{"compound": "Cu2ZnSiS4", "space_group": "Pmn21", "system": "Zn on Si's site", "method": "r2SCAN with HSE06 band edges", "unpaired-electron count n_unp at a net charge of 0": 0.00, "unpaired-electron count n_unp at a net charge of -1": 1, "unpaired-electron count n_unp at a net charge of -2": 0.00}
{"compound": "LiZnI3", "space_group": "P-1, No. 2", "method": "r2SCAN+rVV10", "ionization potential of the 2D sheet [eV]": 6.63, "electron affinity of the monolayer [eV]": 2.81, "out-of-plane distance between a layer's outermost nuclei [Å]": 4.26, "bulk layer spacing d [Å]": 7.15, "closest atomic contact between neighboring layers [Å]": 4.08}
{"compound": "SrCuInS3", "space_group": "P21/m, No. 11", "system": "substitutional N impurity at the S site (N_S), atomic position 2e: 0.56, 0.25, 0.84", "method": "DD-RSH-CAM", "(+1/0) charge transition level above the VBM [eV]": 0.26, "(+1/0) charge transition level below the CBM [eV]": 2.07, "(0/−1) charge transition level above the VBM [eV]": 0.52, "(0/−1) charge transition level below the CBM [eV]": 1.81}
{"compound": "Sr3MnSn2O9", "space_group": "P-3m1, No. 164", "system": "(10-10) face, terminated by half a plane of O over SrMnO and, on the other side, terminated by half a plane of O over SrSnO, 2 O and SrSnO", "method": "r2SCAN+U", "mean surface energy γ [J/m^2]": 1.32, "height of occupied surface states above the valence-band maximum (VBM) [eV]": 0.50, "tensile surface stress averaged over both faces and all in-plane directions [N/m]": 0.7}
{"compound": "Cs3B6H12Se4Br", "space_group": "P63mc, No. 186", "system": "substitutional F impurity at the Se site (F_Se), 6c (0.23, 0.77, 0.6)", "method": "r2SCAN with HSE06 band edges", "unpaired-electron count n_unp at a net charge of +1": 0.00, "unpaired-electron count n_unp at a net charge of 0": 1, "unpaired-electron count n_unp at a net charge of -1": 0.00}
{"compound": "Cs2CrCl4", "space_group": "I4/mmm, No. 139", "method": "r2SCAN+rVV10", "cell volume per atom [Å³/atom]": 30.4}
{"compound": "Sc4BiS2", "space_group": "Cmcm", "system": "(100) surface, ending in Sc4BiS2 over Sc4BiS2", "method": "r²SCAN", "work function Φ [eV]": 3.23}
{"compound": "BaMoO3(SeO3)", "space_group": "P21/c, No. 14", "system": "(011) face, terminated by O over half a plane of O and O", "method": "r²SCAN", "outward displacement of the outermost O atoms relative to the slab centre [Å]": -0.08}
{"compound": "BaAl4S7", "space_group": "Pmn21, No. 31", "system": "substitutional Mg impurity at the Al site (Mg_Al), Wyck. 4b, frac. coords. 0.25 0.18 0.42", "method": "r2SCAN with HSE06 band edges", "remark": "further charges may be stable", "unpaired-electron count n_unp at a net charge of 0": 1, "unpaired-electron count n_unp at a net charge of -1": 0.00}
{"compound": "MgPd2Cu", "space_group": "Fm-3m", "system": "(110) surface, ending in MgPd2Cu over MgPd2Cu", "method": "r²SCAN", "γ_surf [J/m^2]": 1.42}
{"compound": "Ga2S3", "space_group": "Imm2, No. 44", "system": "S interstitial (S_i)", "method": "r2SCAN with HSE06 band edges", "remark": "further charges may be stable", "E_ZPL (hole capture, initial charge -2) [eV]": 1.77, "lattice reorganization energy λ (h⁺ capture, initial q = -2) [eV]": 0.89, "free-to-bound emission peak (radiative hole capture, initial q = -2) [eV]": 0.88, "FWHM at 300 K of the luminescence from hole capture by a centre of charge -2 [eV]": 0.51}
{"compound": "Mo2SbS2", "space_group": "P21/m", "system": "(10-1) surface, ending in Sb over S", "method": "r²SCAN", "directionally averaged tensile surface stress [N/m]": 1.4}
{"compound": "LuNb0.1Ta0.9O4", "space_group": "C2/c", "system": "random alloy", "method": "HSE06", "theoretical electronic band gap Eg with SOC included [eV]": 5.38}
{"compound": "SrSi6N8", "space_group": "Imm2, No. 44", "system": "(110) face, terminated by half a plane of Sr over N", "method": "r²SCAN", "γ_surf [J/m^2]": 1.97}
{"compound": "Pt4B", "space_group": "R-3m, No. 166", "system": "neutral vacancy on the B sublattice (V_B), under boron-rich conditions", "method": "r²SCAN", "E_f (unrelaxed) [eV]": 1.28, "ΔM_tot [Bohr magnetons]": 0.0}
{"compound": "molybdenite (MoS2)", "space_group": "P63/mmc, No. 194", "system": "H interstitial (H_i)", "method": "HSE06", "(+1/0) charge transition level above the VBM [eV]": 0.95, "(+1/0) charge transition level below the CBM [eV]": 0.49, "(0/−1) charge transition level above the VBM [eV]": 1.19, "(0/−1) charge transition level below the CBM [eV]": 0.25}
{"compound": "Nb21S8", "space_group": "I4/m", "system": "(100) surface, ending in Nb over S", "method": "r²SCAN", "γ_surf [J/m^2]": 1.83}
{"compound": "SrMgO2", "space_group": "Pnma, No. 62", "system": "(001) face, terminated by O over SrMg", "method": "r²SCAN", "outward displacement of the outermost O atoms relative to the slab centre [Å]": -0.27}
{"compound": "Sc3HfCo4", "space_group": "Pmmm, No. 47", "system": "(011) face, terminated by Sc (out of ScCo) over ScCo and HfCo", "method": "r²SCAN", "work function Φ [eV]": 3.44}
{"compound": "Mg3Mo2Al18", "space_group": "Fd-3m", "system": "(110) surface, ending in half a plane of Al over half a plane of MgMo, 2 Al, 2 Al, half a plane of Al and Mg2MoAl4", "method": "r²SCAN", "γ_surf [J/m^2]": 1.32}
{"compound": "Bi2Ir2O7", "space_group": "Fd-3m", "system": "dilute Au solute", "method": "r²SCAN", "remark": "it replaces Bi; with a chemical potential of -1.61 eV for the replaced atom", "heat of solution ΔH_sol from the pure element [eV]": 0.74}
{"compound": "double perovskite La2MgPtO6", "system": "vacancy on the Mg sublattice (V_Mg), Δμ at the growth limit of lowest defect ΔHf", "method": "r2SCAN with HSE06 band edges", "remark": "further charges may be stable", "defect formation energy at mid-gap [eV]": -0.19}
{"compound": "ferroelectric orthorhombic ZrO2", "system": "substitutional C impurity at the Zr site (C_Zr)", "method": "r2SCAN with HSE06 band edges", "remark": "further charges may be stable", "(+4/+3) charge transition level above the VBM [eV]": 0.64, "(+4/+3) charge transition level below the CBM [eV]": 4.85, "(+3/+1) charge transition level above the VBM [eV]": 0.75, "(+3/+1) charge transition level below the CBM [eV]": 4.75, "(+1/0) charge transition level above the VBM [eV]": 0.94, "(+1/0) charge transition level below the CBM [eV]": 4.56}
{"compound": "AuSc3O6", "space_group": "P-1, No. 2", "system": "(100) face, terminated by O over Sc", "method": "r²SCAN", "outward displacement of the outermost O atoms relative to the slab centre [Å]": -0.17}